r²SCAN with HSE06 band edges predicts that interstitial H in Ca6HfO8 (Fm-3m) has a (+1/−1) level relative to the valence band maximum of 4.14 eV and a (+1/−1) level's depth below the conduction band minimum of 1.70 eV.
r2SCAN meta-GGA predicts that the (110) facet of type-I clathrate silicon (outermost layer half a layer of Si, subsurface Si and 2 Si, from the bulk band edges) has an ionisation energy of 5.66 eV. Measurements on Si (Fd-3m) find an ionisation energy of 5.3 eV (single crystal, (110) face, clean reconstructed surface).
r2SCAN meta-GGA gives a single C ↔ S site swap in Al₄C₂SeS (I-4) (charge: 0) a ΔE for site exchange of a nearby atom pair of 1.73 eV.
HSE06 hybrid DFT gives the (01-15) surface of SnGe7Te8 (R3m) (ending in 4 Te over 4 Ge, from the bulk band edges) an ionisation energy of 4.55 eV.